| crystal | system | theory | remark | result |
|---|---|---|---|---|
| reaction CH3C* → CH3* + C* on Al-terminated D023-ZrAl3(110) | - | harmonic transition-state theory on r2SCAN+rVV10//rev-vdW-DF2 | the same calculation in rev-vdW-DF2 missed its lab check on barriers | 200 °C forward rate constant, log10(k/s⁻¹) -1.4; 300 °C forward rate constant, log10(k/s⁻¹) 1.2; 400 °C forward rate constant, log10(k/s⁻¹) 3.0; log10 of the backward rate constant in site⁻¹ s⁻¹ at 300 °C and unit coverages 3.1 |
| rutile GeO2 | niobium-for-germanium substitution (NbGe), ground-state structure at each charge state q | DD-r2SCAN | not checked against measurements | defect relaxation volume for q = 0 8.2 Å^3 |
| amorphous oxide of Ga and Zn in the atomic ratio 1:5 | O atom (bonded to 1 Ga and 3 Zn at 1.86 to 2.15 Å), sample 3, generated by quenching, no defect introduced | r2SCAN with semicore states | such values missed their lab check; a learned potential made the glass | oxygen-17 quadrupolar coupling C_Q 3.14 MHz |
| Ge(111) surface with all other surface sites capped by H | reaction CH3* + H* → CH4(g) (recombinative desorption) at two neighbouring top atoms (Ge-CH3 and Sn-H), surface cell area 1.25 nm² | transition-state theory on HSE06-D3(BJ)//r2SCAN+rVV10 | r2SCAN+rVV10 missed its lab check on barriers | log10 k (k in s⁻¹) at 300 °C -7.5; log10 k (k in s⁻¹) at 400 °C -4.4; log10 k (k in s⁻¹) at 500 °C -2.1 |